Computed values

Formula  Case  Theory  Remark  Change in the site-averaged binding-energy spacing ΔE$_{B}$(O 1s − In 3d) on going from crystalline In$_{2}$O$_{3}$ to the sample [eV]  Δ(ΔBE) vs. crystalline β-Ga$_{2}$O$_{3}$ (mean O 1s BE minus mean Ga 2p BE) [eV]  Change in the site-averaged binding-energy spacing ΔE$_{B}$(O 1s − Zn 2p) on going from crystalline ZnO to the sample [eV]
amorphous 2:1:3 indium-gallium-zinc oxide  quenched, defect-free, sample ID 3  r2SCAN ΔSCF  such values missed their lab check; a learned potential made the glass  0.12  -0.28  -0.35